HSE gives the Ge-vacancy pair ($\mathrm{Ge_{Si}}$–$\mathrm{V_{C}}$) in 4H-SiC in P6$_3$mc, No. 186 (4H polytype, charge -1, spin 1/2, on the hexagonal site of C and the hexagonal site of Si, about C1 symmetry, nucleus: Si with 4 C at 1.88 to 1.90 Å, 3.09 Å from the atom with the most spin) (remark: the isotropic part lacks core polarization) a ²⁹Si isotropic hyperfine coupling constant of -32.2 MHz and a b(²⁹Si) (A∥ = a + 2b) of -3.10 MHz.
r2SCAN on HSE06 geometries predicts that Zr on Si's site next to interstitial H in alpha-quartz SiO2 in P3221 (charge 0, spin 1/2, about C1 symmetry, nucleus: Si with 4 O at 1.61 to 1.67 Å, 3.14 Å from the atom with the most spin) (remark: this charge is never the stable one; the isotropic part lacks core polarization) has a ²⁹Si isotropic hyperfine coupling constant of -19.1 MHz and a b(²⁹Si) (A∥ = a + 2b) of -4.83 MHz.
DD-PBE0 on HSE06 geometries gives an interstitial Sc atom in Si (charge +2, spin 1/2, about C3v symmetry, nucleus: Si with 4 Si at 2.34 to 2.48 Å and 1 Sc at 2.83 Å, 2.83 Å from the atom with the most spin, mean of 3 alike) (remark: the isotropic part lacks core polarization) a ²⁹Si isotropic hyperfine coupling constant of -3.69 MHz and a b(²⁹Si) (A∥ = a + 2b) of -7.27 MHz.
r2SCAN on HSE06 geometries gives an interstitial Fe atom in β-Si$_3$N$_4$ (charge 0, spin 1, about S6 symmetry, nucleus: Si with 4 N at 1.73 to 1.74 Å, 4.53 Å from the atom with the most spin, mean of 6 alike) (remark: the isotropic part lacks core polarization) a ²⁹Si isotropic hyperfine coupling constant of 0.89 MHz and a b(²⁹Si) (A∥ = a + 2b) of -0.23 MHz.